First-principles data

## SnMg<sub>2</sub>S<sub>4</sub> (space group Fd-3m)
HSE06 hybrid DFT results
computed band gap: 1.5 eV
measured: SnMg2S4 (orthorhombic, Pnma): band gap = 2.05 eV (approximate)

## SiS (space group Cmc2<sub>1</sub>)
PBEsol+D3(BJ) results
computed band gap: 0.0 eV

## In3AlP2Sb2 (space group P-4m2)
GGA-PBEsol results
computed band gap: 0.2 eV

## HgCdPb<sub>2</sub>Se<sub>4</sub> (space group P3m1)
PBE0 results
computed band gap: 1.8 eV

## CH<sub>7</sub>N<sub>7</sub>O<sub>4</sub> (space group Pc), -3% biaxial strain in the (001) plane, other dimensions held
HISS results
computed band gap: 4.0 eV

## Au<sub>6</sub>MnHf (space group C2/m)
DFT-LDA results
computed band gap: 0.0 eV

## SnZn<sub>3</sub>Ir<sub>4</sub> (space group I4/mmm)
HSE06 hybrid DFT results
computed band gap: 0.0 eV

## AlGaN2 (space group R-3m)
GW (G0W0@HSE06) results
computed band gap: 4.1 eV

## SnGeS<sub>2</sub>Se<sub>2</sub> (space group Cm), +1% biaxial strain in the (100) plane
r2SCAN+D3(BJ) results
computed band gap: 0.8 eV

## SnSiC<sub>3</sub> (space group R3m)
rev-vdW-DF2 results
computed band gap: 0.0 eV

## IrRbCs<sub>2</sub>O<sub>6</sub> (space group Fm-3m)
SOGGA11-X results
computed band gap: 3.2 eV

## Ni<sub>3</sub>CoY<sub>2</sub>Si<sub>4</sub> (space group P-4m2), +1% biaxial strain in the (100) plane
GGA-PBEsol results
computed band gap: 0.0 eV

## Cu<sub>3</sub>Au<sub>4</sub> (space group Immm)
HSEsol results
computed band gap: 0.0 eV

## SnHg<sub>2</sub>Cu<sub>4</sub>GeSe<sub>8</sub> (space group Amm2), +0.75% shear strain between [010] and [100]
r2SCANh results
computed band gap: 0.3 eV

## Sn<sub>2</sub>SrRb<sub>2</sub>Te<sub>4</sub> (space group C2/m)
LAK results
computed band gap: 0.8 eV

## C12H14MnN4O14 (space group P-1), at 1 GPa
HSE06 hybrid DFT results
computed band gap: 0.7 eV

## ordered Mg<sub>0.5</sub>Cd<sub>0.5</sub>Te (space group Amm2)
HSE06 hybrid DFT results
computed band gap: 2.2 eV

## Al<sub>2</sub>AgTe<sub>4</sub> (space group P-42m)
rMS-RPBEl results
computed band gap: 0.0 eV

## CoHf<sub>6</sub>Te<sub>2</sub> (space group P-62m)
PBEsol+DMFT results
computed band gap: 0.0 eV

## AlW<sub>2</sub>Nb (space group I4<sub>1</sub>/amd)
HSE12s results
computed band gap: 0.0 eV

## HfZr2Zn3 (space group I4/mmm)
GGA-PBEsol results
computed band gap: 0.0 eV

## HfLa<sub>2</sub>MgO<sub>6</sub> (space group R-3)
vdW-DF3-opt2 results
computed band gap: 4.5 eV

## PtPd<sub>2</sub>CoTe<sub>6</sub> (space group R-3)
HISS results
computed band gap: 0.0 eV

## BiGaPt<sub>2</sub>Hf<sub>2</sub> (space group P-4m2)
HSE06 hybrid DFT results
computed band gap: 1.0 eV